DFT results

Q: What does ωB97X-D3(BJ) give for the reactant complex of the gas-phase reaction Mo(MeCp)(CO)2(NO) + SiH(OSiH3)3 → MoH(CO)2(NO) + Si(OSiH3)3(cyclo[C(CH3)CHCHCHCH]) (singlet; second reactant: a molecular model of a hydride; surface modeled: silica)?
A: The distance between the Mo and C atoms whose bond is broken in the reaction is 2.34 angstrom, the molybdenum-carbon bond order from Mayer analysis for the bond that the reaction breaks is 1.81, the distance between the Si and H atoms whose bond is broken in the reaction is 1.47 angstrom, the silicon-hydrogen bond order from Mayer analysis for the bond that the reaction breaks is 0.98, the Mo-H bond distance (bond that forms during the reaction) is 4.01 angstrom and the Mayer bond index of the Mo-H bond that the reaction creates is 0.00.

Q: What does ωB97X-D3(BJ) give for the transition state of the gas-phase reaction MoH2Cp2 + Si(CH3)(OSiH3)3 → MoH2(CH3)Cp + Si(OSiH3)3(cyclo[CHCHCHCHCH]) (singlet path, step 2 of 2; second reactant: a molecular model of a methyl; surface modeled: a low-k organosilicate)?
A: The distance between the Mo and C atoms whose bond is broken in the reaction is 2.05 angstrom, the molybdenum-carbon bond order from Mayer analysis for the bond that the reaction breaks is 2.12, the distance between the Si and C atoms whose bond is broken in the reaction is 3.23 angstrom, the silicon-carbon bond order from Mayer analysis for the bond that the reaction breaks is 0.00, the Mo-C bond distance (bond that forms during the reaction) is 2.21 angstrom and the Mayer bond index of the Mo-C bond that the reaction creates is 1.06.

Task: estimate the ωB97X-D3(BJ) result for the reactant complex of the gas-phase protolysis MoCp2Cl2 + HCl → MoCpCl3 + CpH (total electron spin 0).
Answer: distance between the Mo and C atoms whose bond is broken in the reaction 2.25 angstrom, molybdenum-carbon bond order from Mayer analysis for the bond that the reaction breaks 2.57, distance between the H and Cl atoms whose bond is broken in the reaction 1.32 angstrom, hydrogen-chlorine bond order from Mayer analysis for the bond that the reaction breaks 0.85, Mo-Cl bond distance (bond that forms during the reaction) 4.19 angstrom and Mayer bond index of the Mo-Cl bond that the reaction creates 0.03

Q: What does ωB97X-D3(BJ) give for an intermediate of the gas-phase ligand exchange Mo(CH2CHCH2)Cp(CO)2 + AlI3 → MoCpI(CO)2 + Al(CH2CHCH2)I2 (2S+1 = 1, both reactant-side and product-side bonds present)?
A: The distance between the Mo and C atoms whose bond is broken in the reaction is 2.41 angstrom, the molybdenum-carbon bond order from Mayer analysis for the bond that the reaction breaks is 0.83, the distance between the Al and I atoms whose bond is broken in the reaction is 2.60 angstrom, the aluminum-iodine bond order from Mayer analysis for the bond that the reaction breaks is 0.68, the Mo-I bond distance (bond that forms during the reaction) is 2.79 angstrom and the Mayer bond index of the Mo-I bond that the reaction creates is 0.72.